wurtzite AlN (space group P63mc), Ag on Al's site, charge 0, spin 1, about C1 symmetry, nucleus: Al with 4 N at 1.88 to 1.90 Å, 4.59 Å from the atom with the most spin by DD-PBE0 on HSE06 geometries -> quadrupole coupling eQVzz/h of ²⁷Al 3.18 MHz, net spin on the atom (in its Voronoi cell) 0.000 electrons
alpha-Al₂O₃, complex formed by Ca on the Al site and a H interstitial, charge +1, spin 1/2, about C1 symmetry, nucleus: Al with 6 O at 1.85 to 1.98 Å, 1.87 Å from the atom with the most spin by HSE06 -> quadrupole coupling eQVzz/h of ²⁷Al -1.40 MHz, field-gradient asymmetry η 0.80, net spin on the atom (in its Voronoi cell) -0.005 electrons, net s spin on the atom (in its PAW sphere) -0.001 electrons, net p spin on the atom (in its PAW sphere) -0.003 electrons, net d spin on the atom (in its PAW sphere) -0.001 electrons